near-interfacial V_O defect with one H atom added, a-SiO2 on a-InGaZnO4, model #2, 2.1 Å into the amorphous InGaZnO4 from interface 2 by HISS (remark: one site in one model; one charge is only metastable; the glass itself may hold the carrier; the passivant doesn't stay bonded at the defect; its depth differs with its charge; the same calculation in HSE06 missed its lab check) => (+3/+1) charge transition level above the VBM of amorphous InGaZnO4 3.61 eV
an O vacancy with added N near the interface of amorphous Al2O3 on amorphous InGaZnO4, 5.1 Å into the amorphous Al2O3 from interface 2 by r2SCAN meta-GGA (remark: one site in one model; a metastable level in HSE06; includes a wider rearrangement of the stack; the same calculation in HSE06 missed its lab check) => (+3/+2) charge transition level above the VBM of amorphous InGaZnO4 0.80 eV